DFT results

PBEsol on HSE06 geometries predicts that Fe in an interstitial position adjacent to H in an interstitial position in c-silicon (charge 0, spin 3/2, about Cs symmetry, nucleus: Si with 3 Si at 2.36 to 2.42 Å and 1 Fe at 2.44 Å, 2.44 Å from the atom with the most spin) (remark: the isotropic part lacks core polarization) has an isotropic hyperfine constant a(²⁹Si) of -23.8 MHz and an A_dip(²⁹Si) (A∥ = A_iso + 2A_dip) of -5.67 MHz.
r2SCAN + spin-orbit coupling + Boltzmann transport with a constant mean free path gives L12 VRh3 (r2SCAN-relaxed structure) (remark: the same calculation in r2SCAN missed its lab check) an initial slope dρ_H/dB of the ordinary Hall resistivity at 295 K (negative if electron-like) of 0.692 ×10⁻¹⁰ m³/C.